* RuO₂(110)/ML SnSe contact: r2SCAN+rVV10 with HSE06 band edges (remark: the sheet didn't stay whole; this method failed a lab check: a barrier's change between two contacts, against spectra) n-type barrier height 1.17 eV, p-type barrier height 0.374 eV
* cubic BAs(110)/tetragonal Ca₄Bi₂O(001) stack, lattice match 2: r2SCAN+rVV10 separation work 0.532 J m⁻², smallest cross-interface atomic separation 2.71 Å, interface dipole potential step ΔV 1.25 eV
* orthorhombic TiGe₂(001)/trigonal SiO₂(101̄1) interface, lattice match 2: r2SCAN+rVV10 with HSE06 band edges (remark: this method failed a lab check: a barrier's change between two metals on one substrate) n-type barrier height 3.67 eV, p-type barrier height 4.20 eV
* orthorhombic Cu₂ZnSiS₄(010)/cubic PbS(111) stack: r2SCAN+rVV10 separation work 0.237 J m⁻², smallest cross-interface atomic separation 3.20 Å, interface dipole potential step ΔV 0.111 eV
* tetragonal ZrSiSe(001)/orthorhombic RuAl₂(101) stack: r2SCAN+rVV10 (remark: this method failed a lab check: work of separation) separation work 1.04 J m⁻²
* AlGaSb₂(001) with an YSi overlayer: r2SCAN with HSE06 band edges (remark: this method failed a lab check: a barrier's change between two contacts on one III–V crystal; this method failed a lab check: a barrier's change between two nitrides or other such compounds on Si or Ge) n-type barrier height 0.349 eV, p-type barrier height 0.499 eV
* Fm-3m MgO(100) on P4/nmm PrOBr(001): r2SCAN+rVV10 with HSE06 band edges (remark: 4f levels left out) barrier height for holes going from MgO to PrOBr 1.66 eV, barrier height for electrons going from PrOBr to MgO 2.98 eV
* cubic Au(110)/orthorhombic La₄O₄Se₃(110) stack: r2SCAN+rVV10 smallest cross-interface atomic separation 2.37 Å, interface dipole potential step ΔV 0.872 eV